monoclinic HfZrO₄ (HZO) (space group Pc), H-H pair (Hᵢ–Hᵢ), polar orthorhombic phase, Hf and Zr in alternate (001) planes, charge 0, atom: Hf with 7 O at 2.08 to 2.26 Å and 1 H at 2.43 Å, 2.4 Å from the defect
functional: r2SCAN ΔSCF
remark: such values missed their lab check, which had only other elements; the frozen core may make Hf's shifts 10 to 20% too large
Hf 4f core-level binding energy shift from the defect-free crystal: 0.14 eV
initial-state term of ΔE_B(Hf 4f) (defective minus perfect crystal): 0.17 eV
core-hole screening component of the hafnium 4f XPS chemical shift vs. the defect-free crystal: -0.03 eV

coherently strained Ag on Pd(110)
functional: RPBE
remark: the same calculation in r2SCAN+rVV10 missed its lab check on wetting; the program warned about an electronic state; the slab's magnetism may be an artefact
energy per atom to add ML 1, referenced to strain-free bulk metal (negative if wetting): -0.45 eV
energy per atom to add ML 2, referenced to strain-free bulk metal: -0.02 eV
energy per atom to add ML 3, referenced to strain-free bulk metal: 0.01 eV
Δγ = (E_ML/sub − E_sub − N E_bulk)/A: -0.65 J m-2
average energy per atom to desorb the whole first monolayer as free atoms: 2.47 eV
energy per atom to bury the first monolayer beneath the top substrate layer: 0.36 eV

single gas-phase pair of neutral Kr and Bi atoms, lowest state identified, atoms colliding head-on, vs. initial relative kinetic energy
functional: scalar-relativistic ωB97M-V
remark: not checked against measurements; lacks spin-orbit coupling, which matters here
minimum approach distance at an energy of 1 eV: 2.798 angstrom
minimum approach distance at an energy of 3 eV: 2.309 angstrom
minimum approach distance at an energy of 10 eV: 1.919 angstrom
minimum approach distance at an energy of 30 eV: 1.599 angstrom
minimum approach distance at an energy of 100 eV: 1.262 angstrom

methylated amorphous SiO₂ with 2.8 × 10¹⁴ Si-CH₃/cm² and 1.4 × 10¹⁴ OH/cm² (SiOCH model), reaction O-H* + HfCp2Me2 → O-Hf(C5H5)2Me* + CH4 (HfCp2Me2 = bis(cyclopentadienyl)dimethylhafnium), in-plane cell area 1.45 nm²
functional: r2SCAN+rVV10
remark: one patch of a glass that a learned potential made; the slab may have a lower form
H–C separation at the saddle point for the bond that forms: 1.55 angstrom
Hf–O separation at the saddle point for the bond that forms: 2.50 angstrom
O–H separation at the saddle point for the bond that breaks: 1.09 angstrom
Hf–C separation at the saddle point for the bond that breaks: 2.42 angstrom
lower bound on the imaginary frequency of the transition state: 206 cm-1
zero-point energy correction to the transition-state energy relative to the separated reactants: 0.01 eV

2-atom Cu cluster on bare C54-TiSi2(001), lowest-energy structure found, surface reactions included
functional: r2SCAN+rVV10
remark: this method missed its lab check; may include a change of the surface itself; it reacts with the surface, and a lower structure may well be missing; the thin slab distorts; the surface is metastable, as it has a lower form
energy gain per atom on clustering of isolated adatoms (positive if clustering is favourable): -0.21 eV

Al–N bond cleavage by aqueous HF in [Al(OH)₃–NH₂]⁻ (a cluster model of AlN in alkaline solution), 3 additional explicit H₂O, etchant at 1 mol L⁻¹, path starting with binding of the new group at the metal center
functional: ωB97M-V/C-PCM//B3LYP-D4
remark: this method missed its lab check; includes the metal's uptake of water; the metal may hold too few waters
ΔG_RC relative to isolated reactants (T = 25 °C): -63.1 kJ/mol
Gibbs free energy of the first transition state (Al-F bond formation) relative to the separated reactants at 25 °C: -55.8 kJ/mol
Gibbs free energy change from the separated reactants to the bond-intact intermediate bearing a new non-water ligand on the metal center at 25 °C: -110.3 kJ/mol
Gibbs free energy change ΔG on going from the separated reactants to the second TS (Al–N scission) at 25 °C: -102.2 kJ/mol
relative Gibbs energy of the post-reaction complex (25 °C, separated reactants as zero): -115.0 kJ/mol

biaxially strained Cl-covered Si(001)-(2×1), ε = +3.0%, reaction SiH4(g) + Cl* → H* + SiH3Cl(g) (exchange with a surface group; the two bonds swap partners) at a surface Si atom, in-plane supercell area 2.51 nm²
functional: ωB97M-V//r2SCAN+rVV10
remark: not checked against measurements
surface reaction barrier from the adsorbed reactant, E_act: 1.53 eV
apparent barrier referenced to separated reactants: 1.38 eV
reverse activation barrier measured from the adsorbed final state: 1.63 eV
overall activation energy, largest rise from any state to a later one, with desorption included: 1.53 eV

cubic AlAs (aluminum arsenide) (space group F4̄3m), (111) intrinsic stacking fault, ε_zz = +3% (z ∥ plane normal), enthalpy at the corresponding fixed σ_zz, repeat distance 47 Å
functional: HSE06 on r2SCAN geometries
remark: not checked against measurements
theoretical band gap of the unfaulted crystal: 2.033 eV